AuB₃ (P-6m2, hexagonal); r2SCAN+SOC; D(E) averaged from about 0.2 eV below to about 0.2 eV above E_F 0.046 states/eV per atom
MgScCuPt (P4mm, tetragonal); DFT (LDA); D(E) averaged from about 0.2 eV below to about 0.2 eV above E_F 0.508 states/eV per atom
In2NAs (P-4m2), -1.6% biaxial strain in the (001) plane; hybrid DFT (HSE06); D(E) averaged from about 0.2 eV below to about 0.2 eV above E_F 0.131 states/eV per atom
CaAlF₆ (Fm-3m, cubic), +1.5% uniaxial strain parallel to [111]; hybrid DFT (HSE06); D(E) averaged from about 0.2 eV below to about 0.2 eV above E_F 1.219 states/eV per atom; strain energy per atom 0.277 meV/atom; σ (uniaxial, tension positive) 0.339 GPa
La₃AgAl₃Ge₂ (P-62m, hexagonal); hybrid DFT (HSE06); D(E) averaged from about 0.2 eV below to about 0.2 eV above E_F 0.402 states/eV per atom
Ti4InSiN2 (P-6m2); mBEEF; D(E) averaged from about 0.2 eV below to about 0.2 eV above E_F 0.498 states/eV per atom
Co₂NbSi₂ (I4/mmm, tetragonal), (100) biaxial strain, ε_∥ = +2.4%, ε_⊥ = 0; BLYP; D(E) averaged from about 0.2 eV below to about 0.2 eV above E_F 0.536 states/eV per atom
ordered Ta₀.₅Nb₁.₅Se (P4mm, tetragonal); TPSS; D(E) averaged from about 0.2 eV below to about 0.2 eV above E_F 0.617 states/eV per atom
AuCu (Pmmn, orthorhombic); HSE12s (remark: doubtful: it relaxed to a cell whose proportions differ from the given one's by over 8%); D(E) averaged from about 0.2 eV below to about 0.2 eV above E_F 0.203 states/eV per atom; mean carrier speed at the Fermi energy 12.54 10⁵ m/s
Ti3Cu (P4/mmm); DFT (LDA); D(E) averaged from about 0.2 eV below to about 0.2 eV above E_F 0.938 states/eV per atom
RuAl (P4₂/mmc, tetragonal); DFT (r2SCAN); D(E) averaged from about 0.2 eV below to about 0.2 eV above E_F 1.021 states/eV per atom
CaLa₂CrO₆ (R-3, rhombohedral); DFT (r2SCAN) (remark: doubtful: the run may have ended in a false, metastable or unconverged electronic or spin state); D(E) averaged from about 0.2 eV below to about 0.2 eV above E_F 0.525 states/eV per atom; spin polarization around the Fermi energy 100 %
YLaNi₄Ga₂ (P-6m2, hexagonal); AM05; D(E) averaged from about 0.2 eV below to about 0.2 eV above E_F 0.613 states/eV per atom
Zr₃N (P6₃22, hexagonal); DFT (LDA) (remark: doubtful: the average over energy may be far from the value at the Fermi level itself, and can even change the other way); D(E) averaged from about 0.2 eV below to about 0.2 eV above E_F 0.741 states/eV per atom
CaTiPt₂Al (I-4m2, tetragonal); HISS; D(E) averaged from about 0.2 eV below to about 0.2 eV above E_F 0.570 states/eV per atom
AlB2-type VB2 (P6/mmm); DFT (r2SCAN); D(E) averaged from about 0.2 eV below to about 0.2 eV above E_F 0.383 states/eV per atom; mean carrier speed at the Fermi energy 5.097 10⁵ m/s
InAl3NSb3 (R3m); DFT (LDA); D(E) averaged from about 0.2 eV below to about 0.2 eV above E_F 0.119 states/eV per atom
CuZnBi (F-43m), on the lattice of CuSnBi; DFT-PBEsol; D(E) averaged from about 0.2 eV below to about 0.2 eV above E_F 0.418 states/eV per atom; mean carrier speed at the Fermi energy 9.206 10⁵ m/s
Fe₂Ga₂S₅ (P-3m1, trigonal), -1.2% uniaxial strain parallel to [11-20]; rMS-RPBEl (remark: not the ground state); D(E) averaged from about 0.2 eV below to about 0.2 eV above E_F 0.223 states/eV per atom; spin polarization around the Fermi energy -18.86 %; maximum site-projected spin moment 3.480 Bohr magnetons
Y₂NiZn (P4/mmm, tetragonal); optB86b-vdW; D(E) averaged from about 0.2 eV below to about 0.2 eV above E_F 0.612 states/eV per atom; mean carrier speed at the Fermi energy 4.630 10⁵ m/s
V₅Al (P4/mmm, tetragonal); DFT (r2SCAN); D(E) averaged from about 0.2 eV below to about 0.2 eV above E_F 0.954 states/eV per atom
In3GaP2Sb2 (R3m), +2.4% biaxial strain in the (0001) plane; AM05; D(E) averaged from about 0.2 eV below to about 0.2 eV above E_F 0.042 states/eV per atom
InLaPt2Al2 (P-3m1); rev-vdW-DF2; D(E) averaged from about 0.2 eV below to about 0.2 eV above E_F 0.517 states/eV per atom; G_VRH 39.47 GPa; Young's modulus (Voigt–Reuss–Hill average) 105.3 GPa; single-crystal elastic constant C11 188.5 GPa; single-crystal elastic constant C12 99.31 GPa; single-crystal elastic constant C13 74.54 GPa
La2AgCd3 (P-6m2), at 1.5 GPa; OFR2; D(E) averaged from about 0.2 eV below to about 0.2 eV above E_F 0.685 states/eV per atom